First-principles data

r2SCAN+rVV10 run on single Si adatom on bare C54-TiSi2(001) (remark: the thin slab distorts; the surface is metastable, as it has a lower form) finished: d_min(adatom–Si) at the lowest-energy adsorption site = 2.29 angstrom, adatom z coordinate at its ground-state site, with the clean surface's topmost atom at z = 0 = 1.62 angstrom, Bader charge at the preferred adsorption site = -0.10 e, size of the adatom's Hirshfeld spin moment at its lowest-energy binding site = 0.00 Bohr magnetons
r2SCAN+rVV10 run on single tungsten adatom on the clean (100) surface of silicon with a p(2×2) buckled-dimer reconstruction finished: shortest distance to an Si atom at the transition state of the lowest-barrier hop = 2.43 angstrom, adatom z coordinate at the saddle point of the easiest hop, with the clean surface's topmost atom at z = 0 = 1.22 angstrom, Bader charge at the transition state for the most favourable hop = 0.24 e, absolute Hirshfeld spin moment of the adatom at the saddle point of the easiest hop = 3.47 Bohr magnetons
r2SCAN+rVV10 run on one F atom adsorbed on bare NiSi(010) (Pnma, b < a and b < c) (remark: probably depends on the cell's size; the thin slab distorts; the surface is metastable, as it has a lower form) finished: d_min(adatom–Si) at the lowest-energy adsorption site = 1.61 angstrom, adatom z coordinate at its ground-state site, with the clean surface's topmost atom at z = 0 = 1.57 angstrom, Bader charge at the preferred adsorption site = -0.89 e, size of the adatom's Hirshfeld spin moment at its lowest-energy binding site = 0.00 Bohr magnetons
r2SCAN+rVV10 run on one Cu adatom on Cu(100) with substitutional Si at x = 0.25 in the first atomic layer (remark: the added element's arrangement is assumed) finished: d_min(adatom–Si) at the lowest-energy adsorption site = 2.26 angstrom, adatom z coordinate at its ground-state site, with the clean surface's topmost atom at z = 0 = 1.45 angstrom, Bader charge at the preferred adsorption site = -0.11 e, size of the adatom's Hirshfeld spin moment at its lowest-energy binding site = 0.00 Bohr magnetons
r2SCAN+rVV10 run on one Al adatom on Al(111) with substitutional Si at x = 0.25 in the first atomic layer (remark: the added element's arrangement is assumed) finished: d_min(adatom–Si) at the lowest-energy adsorption site = 2.49 angstrom, adatom z coordinate at its ground-state site, with the clean surface's topmost atom at z = 0 = 1.72 angstrom, size of the adatom's Hirshfeld spin moment at its lowest-energy binding site = 0.00 Bohr magnetons